Calculated properties

Mo(110) (clean surface), MoCl5 adsorbed, 1.12 nm² cell
functional: r²SCAN+rVV10
remark: a lower, reacted state exists
shortest Mo(molecule)–Mo(surface) distance: 2.58 Å
shortest distance from the molecule's Cl to the surface's Mo: 2.41 Å
largest Mo-Cl bond stretch on adsorption: 16 %
Bader net charge of the adsorbate: -1.80 e